First-principles data

When LiKSO4 (#82) is calculated with MACE-MPA-0 (machine-learned potential), the formation enthalpy is -2.04 eV/atom.
When CaZn2As2 (P4/nmm) is calculated with r2SCAN meta-GGA (remark: doubtful: two programs disagree under PBEsol), the RI at 193 nm is 1.211.
When MgCdZn2S4 (R3m) is calculated with PET-OMAD-S (machine-learned potential), the formation enthalpy is -0.90 eV/atom.
When Rh3Zn2Sb (P-3m1) (-2.4% uniaxial strain along [11-20]) is calculated with r2SCAN meta-GGA (remark: doubtful: the k-mesh, or the interpolation on it, may be too coarse), the elastic strain energy is -1.041 meV atom⁻¹ and the uniaxial tensile stress (negative in compression) is -0.588 GPa.
When Mg2CdSn3O6 (#8) is calculated with HSE06 hybrid DFT, the cell parameter a is 14.41 angstrom, the b is 5.424 angstrom, the length of lattice vector c is 5.461 angstrom, the D_calc is 4.867 g/cc, the avg. NN distance rNN is 2.061 angstrom and the β (conventional cell) is 101.4 °.
When Ba2SrPbTe4 (#10) is calculated with PET-OMat-S (machine-learned potential), the B0 is 31 GPa.
When Cd3Zn2Te5 (I-4m2) is calculated with DFT-LDA, the formation enthalpy is -0.22 eV/atom.
When BaCaMg4As4 (Cmme) is calculated with PET-MAD-S 1.6 (machine-learned potential), the formation enthalpy is -1.02 eV/atom.
We ran DFT-LDA on Ag3AsO3 (#161) ((0001) in-plane biaxial strain of +1.5%) and found that its V/N is 13.5 Å³ per atom.
When MoN (#221) is calculated with RPA@r2SCAN, the formation enthalpy is -0.29 eV/atom. In experiments on MoN (phase not stated), the formation enthalpy is -70 kJ/mol.
When NbMnNi2 (#139) is calculated with MACE-MPA-0 (machine-learned potential), the formation enthalpy is -0.17 eV/atom.
When CdZrN2 (#141) (ε_[001] = +1.5%, uniaxial) is calculated with PET-OMAD-S (machine-learned potential), the elastic strain energy is 1.023 meV atom⁻¹ and the uniaxial tensile stress (negative in compression) is 1.783 GPa.
We ran N12 on Pd4Zn3Al (#139) and found that its V/N is 14.0 Å³ per atom.
When Ru2CoAgAl6 (#38) (pressure: 20 GPa) is calculated with r2SCAN meta-GGA, the distance from silver to the furthest atom in its first coordination sphere is 3.010 angstrom and the volume strain εV is -9.339 %.
We ran r2SCAN meta-GGA on Co3AsO8 (#166) (pressure: 20 GPa) and found that its power reflection coefficient at 589 nm is 23.79 %, its RI at 589 nm is 2.896, its Im(ñ) at 589 nm is 0.147, its RI at 193 nm is 1.516 and its Im(ñ) at 193 nm is 1.930.
We ran BEEF-vdW on CuTlTe2 (#115) (remark: without LO-TO splitting) and found that its highest optical phonon frequency at Γ is 138 cm^-1.